Calculated properties

compound; symmetry; system; functional; remark; result
BaPbRu2O6; P3m1; -; SevenNet-0 (machine-learned potential); -; volume 15 Å³ per atom
Zr2TiV6Mn3; Immm; -0.5% strain applied along the [001] axis; r2SCAN; -; "lattice constant a 4.288 Å; lattice constant b 8.842 Å; lattice constant c 8.962 Å; density 6.849 g/cm³; mean distance to the nearest neighbour 2.520 Å; shortest distance from V to its first shell of neighbours 2.435 Å"
SnGeBi4Se8; R3m; -; HSE06; -; "onset of strong absorption (10 per μm) 1.151 eV; reflectance at 589 nm 45.06 %; refractive index at 589 nm 4.439; extinction coefficient at 589 nm 1.654; refractive index at 193 nm 0.923; extinction coefficient at 193 nm 2.127"
distorted-rutile NbO2; I4_1/a; pressure: 1.5 GPa; PET-MAD-S 1.6 (machine-learned potential); -; lowest optical phonon at the zone centre (negative if imaginary) 56.11 cm⁻¹
Ga3AlSe3S; P3m1; pressure: 4.5 GPa; r2SCAN+D3(BJ); -; "lattice constant a 3.628 Å; lattice constant c 30.20 Å; density 4.874 g/cm³; mean distance to the nearest neighbour 2.382 Å; shortest distance from Ga to its first shell of neighbours 2.329 Å; longest distance from Ga to its first shell of neighbours 2.447 Å"
MnCo3; P63/mmc; -; HISS; -; computed band gap 0.0 eV
Mo4S2Se5Te; P3m1; -; GFN1-xTB (tight binding); doubtful: it relaxed to a cell whose proportions differ from the given one's by over 8%; mean electron effective mass 0.81 electron masses
HgZn4Te5; R3m; -; HSE06; -; computed smallest direct gap 1.286 eV
Au2HgSiS2Se2; Fmm2; -; r2SCAN+D3(BJ); -; formation energy -0.2 eV per atom
WO2Br2; P4/mmm; -; r2SCAN; -; "density 4.967 g/cm³; mean distance to the nearest neighbour 2.125 Å; lattice constant a 3.791 Å; lattice constant c 8.740 Å; mean distance from the W site to its 4 nearest neighbours 1.895 Å"
Ti4Co3IrAs4; P-43m; -; HSE06; -; "lattice constant a 5.624 Å; density 8.032 g/cm³; mean distance to the nearest neighbour 2.419 Å"
Zr3Pd4As4; I-42m; -; PBEsol; -; mean electron effective mass 0.40 electron masses
Ag2HgGeSe4; Pmn2_1; (001)-plane biaxial strain: +1%; r2SCAN; -; volume 27 Å³ per atom
YScO3; Pnma; +1.5% uniaxial strain along [100]; SevenNet-0+D3(BJ) (machine-learned potential); -; "energy relative to the unstrained cell 1.963 meV/atom; uniaxial stress, positive in tension 3.432 GPa"
Pb4MnSe4Te; I-4; -; PET-OMat-S (machine-learned potential); -; lowest optical phonon at the zone centre (negative if imaginary) 24.86 cm⁻¹
LaAg5Se4; C2/m; (100)-plane biaxial strain: -1.6%; PBEsol; -; "energy relative to the unstrained cell 1.955 meV/atom; mean in-plane stress, positive in tension -0.836 GPa"
ZnZrO3; R3c; -; r2SCAN; -; volume 12 Å³ per atom
V2Cr3; I4/mmm; (001)-plane biaxial strain: -2%; PET-OMat-S (machine-learned potential); -; "energy relative to the unstrained cell 13.27 meV/atom; mean in-plane stress, positive in tension -9.025 GPa"
C14H10As4; P-1; -; revPBE0; -; computed smallest direct gap 2.348 eV
Sr4Hf4O11; Amm2; -; PBEsol; -; median energy of the optical transitions 6.395 eV
ZrPdSi; Pnma; -; PET-OMat-S (machine-learned potential); -; bulk modulus 155 GPa
Ta3Cu5; P4/mmm; (001)-plane biaxial strain: +2.4%; PBEsol; -; volume 14 Å³ per atom
Cs2RbTl3I6; C2/m; (001)-plane biaxial strain: -3.6%; HSE06; -; "computed smallest direct gap 3.963 eV; energy relative to the unstrained cell 4.970 meV/atom; mean in-plane stress, positive in tension -0.493 GPa"
cubic LaFeO3; Pm-3m; -; optB88-vdW+U+SOC; doubtful: it includes the strain energy of another functional's geometry; energy relative to the P4/mbm structure 45.55 meV/atom